Task: estimate the r2SCAN+rVV10 with independent particles and HSE06's gap, at long wavelengths result for AsPSe3 (space group P3).
Answer: independent-particle birefringence Δn in the long-wavelength limit 0.370 and n(0) (IPA) 4.10

Q: What does r2SCAN with independent particles and HSE06's gap, at long wavelengths give for Ca2ZnMoN4 (space group I-4)?
A: The independent-particle birefringence Δn in the long-wavelength limit is 0.021 and the n(0) (IPA) is 2.40.

Task: estimate the r2SCAN+rVV10 with independent particles and HSE06's gap, at long wavelengths result for AuPO$_{4}$ (space group C2/c, no. 15).
Answer: independent-particle birefringence Δn in the long-wavelength limit 0.283 and n(0) (IPA) 1.96

Task: estimate the r2SCAN+rVV10 with independent particles and HSE06's gap, at long wavelengths result for InNaSe$_{2}$ (space group R$\bar{3}$m, no. 166).
Answer: independent-particle birefringence Δn in the long-wavelength limit 0.130 and n(0) (IPA) 2.58

Task: estimate the r2SCAN with independent particles and HSE06's gap, at long wavelengths result for Sn$_{8}$Ga$_{5}$KO$_{16}$ (space group I$\bar{4}$, no. 82).
Answer: independent-particle birefringence Δn in the long-wavelength limit 0.011 and n(0) (IPA) 1.89

Q: What does r2SCAN+rVV10 with independent particles and HSE06's gap, at long wavelengths give for Cd2SbBF4 (space group P212121)?
A: The independent-particle birefringence Δn in the long-wavelength limit is 0.208 and the n(0) (IPA) is 2.11.

Q: What does r2SCAN with independent particles and r2SCAN's gap, at long wavelengths give for SnCaCs$_{2}$H$_{6}$ (space group P4mm, no. 99)?
A: The independent-particle birefringence Δn in the long-wavelength limit is 1.432 and the n(0) (IPA) is 2.96.

Task: estimate the r2SCAN with independent particles and HSE06's gap, at long wavelengths result for TiMgF$_{6}$ (space group R$\bar{3}$, no. 148).
Answer: independent-particle birefringence Δn in the long-wavelength limit 0.001 and n(0) (IPA) 1.50

Task: estimate the r2SCAN with independent particles and HSE06's gap, at long wavelengths result for wurtzite ZnO (space group P63mc).
Answer: independent-particle birefringence Δn in the long-wavelength limit 0.010 and n(0) (IPA) 1.94
Measurements on it find a size of the birefringence of 0.016 (zincite, at 589 nm, uniaxial positive) and a refractive index of 2.029 (wurtzite, one of two listed values).

Q: What does r2SCAN+rVV10 with independent particles and HSE06's gap, at long wavelengths give for Ga$_{2}$MgSe$_{2}$S$_{2}$ (space group R$\bar{3}$m, no. 166)?
A: The independent-particle birefringence Δn in the long-wavelength limit is 0.180 and the n(0) (IPA) is 2.45.

Task: estimate the r2SCAN with independent particles and HSE06's gap, at long wavelengths result for TcMg$_{2}$NaN$_{4}$ (space group Pmn2$_{1}$, no. 31).
Answer: independent-particle birefringence Δn in the long-wavelength limit 0.033 and n(0) (IPA) 2.36

Q: What does r2SCAN with independent particles and HSE06's gap, at long wavelengths give for Ta$_{2}$ScO$_{2}$N$_{3}$ (space group Cmcm, no. 63)?
A: The independent-particle birefringence Δn in the long-wavelength limit is 0.429 and the n(0) (IPA) is 2.54.

Q: What does r2SCAN+rVV10 with independent particles and HSE06's gap, at long wavelengths give for Hg$_{3}$Zn$_{2}$P$_{2}$O$_{8}$ (space group P2$_{1}$/c, no. 14)?
A: The independent-particle birefringence Δn in the long-wavelength limit is 0.525 and the n(0) (IPA) is 2.08.

Task: estimate the r2SCAN+rVV10 with independent particles and G0W0's gap, at long wavelengths result for MgTeCl$_{6}$ (space group R3, no. 146).
Answer: independent-particle birefringence Δn in the long-wavelength limit 0.044 and n(0) (IPA) 1.99

Q: What does r2SCAN+rVV10 with independent particles and HSE06's gap, at long wavelengths give for Zn$_{4}$SbBr$_{5}$ (space group Pmm2, no. 25)?
A: The independent-particle birefringence Δn in the long-wavelength limit is 0.045 and the n(0) (IPA) is 2.15.

Q: What does r2SCAN+rVV10 with independent particles and HSE06's gap, at long wavelengths give for LiGe$_{2}$N$_{3}$ (space group Cmc2$_{1}$, no. 36)?
A: The independent-particle birefringence Δn in the long-wavelength limit is 0.012 and the n(0) (IPA) is 2.15.

Q: What does r2SCAN with independent particles and HSE06's gap, at long wavelengths give for TaHg$_{6}$Te$_{4}$F$_{9}$ (space group R3, no. 146)?
A: The independent-particle birefringence Δn in the long-wavelength limit is 0.009 and the n(0) (IPA) is 1.99.

Q: What does r2SCAN with independent particles and r2SCAN's gap, at long wavelengths give for Ga$_{3}$Cs (space group I$\bar{4}$m2, no. 119)?
A: The independent-particle birefringence Δn in the long-wavelength limit is 0.858 and the n(0) (IPA) is 5.40.

Q: What does r2SCAN with independent particles and HSE06's gap, at long wavelengths give for SrLiB$_{3}$S$_{6}$ (space group Cc, no. 9)?
A: The independent-particle birefringence Δn in the long-wavelength limit is 0.364 and the n(0) (IPA) is 2.08.

Q: What does r2SCAN+rVV10 with independent particles and HSE06's gap, at long wavelengths give for PdAg$_{2}$Cl$_{4}$ (space group P4/mmm, no. 123)?
A: The independent-particle birefringence Δn in the long-wavelength limit is 0.211 and the n(0) (IPA) is 2.08.

Task: estimate the r2SCAN+rVV10 with independent particles and HSE06's gap, at long wavelengths result for SiCN (space group Pbcn, no. 60).
Answer: independent-particle birefringence Δn in the long-wavelength limit 1.011 and n(0) (IPA) 2.32

Q: What does r2SCAN with independent particles and G0W0's gap, at long wavelengths give for Ra2TiSnO6 (space group P63mc)?
A: The independent-particle birefringence Δn in the long-wavelength limit is 0.050 and the n(0) (IPA) is 2.01.

Q: What does r2SCAN+rVV10 with independent particles and HSE06's gap, at long wavelengths give for monoclinic Ga$_{2}$O$_{3}$?
A: The independent-particle birefringence Δn in the long-wavelength limit is 0.023 and the n(0) (IPA) is 1.86.
Experimentally, it has a refractive index of 1.93.

Task: estimate the r2SCAN+rVV10 with independent particles and HSE06's gap, at long wavelengths result for Ga$_{2}$MgS$_{4}$ (space group R$\bar{3}$m, no. 166).
Answer: independent-particle birefringence Δn in the long-wavelength limit 0.086 and n(0) (IPA) 2.31

Task: estimate the r2SCAN with independent particles and HSE06's gap, at long wavelengths result for Nb$_{2}$SnO$_{6}$ (space group R3, no. 146).
Answer: independent-particle birefringence Δn in the long-wavelength limit 0.055 and n(0) (IPA) 2.29

Q: What does r2SCAN with independent particles and r2SCAN's gap, at long wavelengths give for SnZnAg$_{2}$S$_{4}$ (space group I$\bar{4}$, no. 82)?
A: The independent-particle birefringence Δn in the long-wavelength limit is 0.025 and the n(0) (IPA) is 2.68.

Task: estimate the r2SCAN with independent particles and G0W0's gap, at long wavelengths result for Ta$_{2}$CaO$_{6}$ (space group Pm$\bar{3}$, no. 200).
Answer: independent-particle birefringence Δn in the long-wavelength limit 0.000 and n(0) (IPA) 2.07

Q: What does r2SCAN with independent particles and G0W0's gap, at long wavelengths give for MoTaCsO$_{6}$ (space group Ima2, no. 46)?
A: The independent-particle birefringence Δn in the long-wavelength limit is 0.094 and the n(0) (IPA) is 2.11.

Task: estimate the r2SCAN+rVV10 with independent particles and HSE06's gap, at long wavelengths result for Li$_{2}$B$_{2}$S$_{5}$ (space group Cmcm, no. 63).
Answer: independent-particle birefringence Δn in the long-wavelength limit 0.420 and n(0) (IPA) 2.09

Q: What does r2SCAN with independent particles and r2SCAN's gap, at long wavelengths give for CaSrSi (space group Pnma, no. 62)?
A: The independent-particle birefringence Δn in the long-wavelength limit is 0.031 and the n(0) (IPA) is 3.61.

Task: estimate the r2SCAN+rVV10 with independent particles and HSE06's gap, at long wavelengths result for NaGeNS (space group Pmn2$_{1}$, no. 31).
Answer: independent-particle birefringence Δn in the long-wavelength limit 0.184 and n(0) (IPA) 2.14

Task: estimate the r2SCAN with independent particles and HSE06's gap, at long wavelengths result for MoNbAgO$_{6}$ (space group P2$_{1}$, no. 4).
Answer: independent-particle birefringence Δn in the long-wavelength limit 0.133 and n(0) (IPA) 2.37